MgLa2MnO6 (R-3, No. 148), Ca-on-Mg substitution, 1-in-4 replacement
functional: r2SCAN+rVV10
substitutional energy: 0.63 eV